According to MACE-MPA-0 (machine-learned potential), trigonal AuAgNi6In4 (P3m1, trigonal) (remark: without LO-TO splitting) has an ω_max(Γ) of 206 cm-1.
At the r²SCAN level, tetragonal Ba2PbGeO6 (P4/mmm, tetragonal) shows an electronic density of states near the Fermi level (within about 0.2 eV) of 0.319 states/eV per atom.
At the GLLB-SC level, trigonal Bi2Te3 (P-3m1, trigonal) (biaxially strained by +1% in the (0001) plane) shows a directionally averaged hole effective mass (harmonic mean) of 0.493 mₑ. In the lab, unstrained Bi2Te3 (R-3m) shows a hole mass of 0.21 m_e (300 K).
At the r²SCAN level, orthorhombic Cu2MnI4 (Fmm2, orthorhombic) shows a directionally averaged hole effective mass (harmonic mean) of 0.828 mₑ and a maximum site-projected spin moment of 4.402 μ_B.